Simulation summary

[r2SCAN meta-GGA] non-crystalline InGaZnO₄, Zn atom (neighbours O at 1.87, 1.91, 1.94 and 2.09 Å; nearest metal Zn at 3.07 Å; 3.91 Å from the defect) at interstitial H (charge 0; as H on metal; nearest metals Zn at 1.7 Å, Ga at 2.4 Å, In at 2.7 Å, Zn at 2.8 Å and Ga at 2.9 Å) (remark: a learned potential made the glass; the structure isn't a minimum in HSE06; the isotropic part lacks core polarization; this form is never the stable one in HSE06): ⁶⁷Zn Fermi contact coupling constant = -4.0 MHz, principal value of A(⁶⁷Zn) with the smallest magnitude = -1.1 MHz, ⁶⁷Zn hyperfine coupling A_yy (intermediate-magnitude principal value) = -4.4 MHz, ⁶⁷Zn hyperfine tensor eigenvalue of greatest magnitude = -6.6 MHz